1. Ca9Sn2GeO3 (P-3m1): B3LYP (remark: doubtful: it includes the strain energy of another functional's geometry) enthalpy of mixing ΔH_mix from the Pm-3m end members Ca3SnO and Ca3GeO 3.125 meV per atom